First-principles data

| Formula | Space group | Method | Result |
|---|---|---|---|
| Y3ScSi2C | Immm | DFT (r2SCAN) | principal component of the electric field gradient at the carbon site 1.15 ×10²¹ V/m²; C-site field-gradient asymmetry parameter 0.11 |
| rhombohedral Ag4Sn2Se5 (silver tin selenide) | R-3m, #166 | r2SCAN+rVV10 | imaginary part of the dielectric constant due to interband transitions at 3 eV 16; imaginary part of the dielectric constant due to interband transitions at 5 eV 5.2 |
| orthorhombic Ca-Ir-Cu-Ga compound Ca2IrCuGa | Imm2, #44 | DFT (r2SCAN) | mean interband ε″ (800–2500 nm) 27 |
| trigonal Pb3Zn3PoO6(PO4)2 | P321, #150 | DFT (r2SCAN) | electronic band gap at the r2SCAN level without SOC 2.63 eV |
| TmFe6Sn6 | P6/mmm | DFT (r2SCAN) | DOS(EF) 0.42 per eV per atom |
| tetragonal Ta-Cr-Rh compound Ta5Cr4Rh | P4/mmm, #123 | DFT (r2SCAN) | Fermi-level density of states g(EF) in the presence of SOC 0.59 per eV per atom; cohesive energy including spin-orbit coupling 5.75 eV atom⁻¹ |
| monoclinic Ba3Fe2ScO8 (barium iron scandium oxide) | P2/c, #13 | r2SCAN+U | calculated VBM–CBM gap 0.00 eV |
| C4H5NO3 | P212121 | r2SCAN+rVV10 | E_above_hull 297 meV per atom; cohesive energy 4.74 eV atom⁻¹; crystal density 1.66 g/cm³ |